Computed values

Formula  Case  Theory  Remark  Smallest bond length between Si of the adsorbate and Mo of the surface [angstrom]  Smallest bond length between H of the adsorbate and Mo of the surface [angstrom]  Maximum Si-H bond length within the adsorbate [angstrom]
adsorbed SiH₄ on Mo(110) with preadsorbed F at 7.1 atoms/nm²  1.12 nm² cell  rev-vdW-DF2  the layer rearranges into a higher form than its reference, and a lower one may exist; an adsorbed state may be short-lived; it may split as it lands  2.51  1.82  1.75